Computed values

* Pd7In (I4/mmm), +2% uniaxial strain along [100]: r2SCAN volume 15.5 Å³ per atom
* Sr2Ga3Al5 (P-4m2): PET-MAD-S 1.6 (machine-learned potential) lowest q = 0 optical phonon frequency ν_opt (minus sign if imaginary) 48.17 cm-1
* Al4Ir5Nb (P4/mmm): PBEsol resistivity ρ at 300 K 4.9 micro-ohm cm
* pyrophyllite dehydroxylate (Al2Si4O11), +2.25% biaxial strain parallel to (001): HSE06+D3(BJ) lowest q = 0 optical phonon frequency ν_opt (minus sign if imaginary) 94.60 cm-1